At the HSE06 level, V on C's site in 3C-SiC (F-43m) (charge +3, V relaxed off the site, like an interstitial beside a vacancy) shows a length of each of the 3 shortest V–C contacts, counting neighbors of V and of its unrelaxed position of 1.99 Å, a V–C bond-stretching force constant k (3 closest C among the neighbours of V and of its original site) of 9.9 eV/Å², a length of each of the 3 shortest V–Si contacts, counting neighbors of V and of its unrelaxed position of 2.26 Å, a V–Si bond-stretching force constant k (3 closest Si among the neighbours of V and of its original site) of 14.1 eV/Å², a d(V–Si) for the 4th closest Si atom among the neighbours of V and of its initial site of 3.48 Å and a V–Si bond-stretching force constant (4th closest Si atom among the neighbours of V and of its original site) of -1.5 eV/Å².